Compound & System & Theory & Remark & Stable charge state with the Fermi level at the VBM of monolayer WSe$_2$ [e] & Ground-state defect charge q with ε$_F$ at the monolayer WSe$_2$ conduction-band minimum [e] \\
\hline
Se vacancy with added 2 F near the interface of amorphous Al2O3 on monolayer WSe2 & at a depth of 1.6 Å in single-layer WSe$_2$ from interface 1 & TASK & one site in one model; shallow levels aren't counted; includes a wider rearrangement of the stack & 0.00 & -1 \\